Calculations on Pr4GaSe3 in R-3m with r²SCAN yield an atomic volume of 28.0 A^3/atom. Calculations on tetragonal Ag2CdZn3Ga2S8 in P-4 with r²SCAN+rVV10 yield an atomic volume of 20.9 A^3/atom.